Computed values

With optB86b-vdW on r2SCAN geometries, we obtain for Co migration by the vacancy mechanism in IrO2 in P42/mnm (on Ir's site, paired with a vacancy of Ir) a local magnetic moment on Co in the most stable configuration of 0 μ_B. With optB86b-vdW on r2SCAN geometries, we obtain for Co$_\text{i}$ diffusion in trinickel silicide in #221 a local magnetic moment on Co in the most stable configuration of 0.45 μ_B. Calculations on Co solute atom at an Nb lattice site, coherent TB on (112), in columbium in #229 (after sliding sideways from the ideal structure) with r2SCAN meta-GGA yield a μ(Co) at the nearest site to the fault plane of 1.43 μ_B and a local magnetic moment on Co in the bulk-like region away from the fault of 1.45 μ_B.